Calculated properties

According to GGA-PBEsol, a (130) slab of orthorhombic Cu4BaTe2 (Cmmm) has a work function of 3.58 eV.

At the r²SCAN level, a (110) slab of tetragonal PtZnTeO6 (P42nm) shows a work function of 7.09 eV.

At the r²SCAN level, a (120) slab of orthorhombic WErB4 (Pbam) shows a work function of 3.94 eV.

According to r²SCAN, a (031) slab of orthorhombic Ir2Mo (Pmmn) has a work function of 4.90 eV.

At the DFT-LDA level, a (109) slab of tetragonal ZnMg2Sc6 (I4/mmm) shows a work function of 3.86 eV.

At the r²SCAN level, a (102) slab of tetragonal Rh2CaP2 (I4/mmm) shows a work function of 4.06 eV.

According to r²SCAN, a (110) slab of tetragonal Au6Y2Li (I4/mmm) has a work function of 3.87 eV.

According to r²SCAN, a (01-15) slab of rhombohedral AlGa2Ni4Mn (R-3m) has a work function of 4.42 eV.

At the GGA-PBEsol level, a (331) slab of fluorite-type Al2Cu shows a work function of 4.41 eV.

According to r²SCAN, a (102) slab of tetragonal AlTiOs2 (P4/mmm) has a work function of 4.74 eV.

At the r²SCAN level, a (10-12) slab of hexagonal TaScB4 (P6/mmm) shows a work function of 4.11 eV.

When Pt2Si (I4/mmm) is measured, the work function is 5.6 eV (approximate mid-value of reported values). At the r²SCAN level, a (112) slab of tetragonal Pt2Si (I4/mmm) shows a work function of 5.25 eV.

According to GGA-PBEsol, the (101) surface of HoCoSi (Pnma) (no spin) has a work function of 2.96 eV.

According to r²SCAN, the (190) surface of Ta2W2B (Cmcm) has a work function of 4.83 eV.

According to GGA-PBEsol, the (10-10) surface of Ti2B2C (P63/mmc) has a work function of 4.27 eV.

According to r²SCAN, a (310) slab of tetragonal Al4Ag8La (I4/mmm) has a work function of 4.16 eV.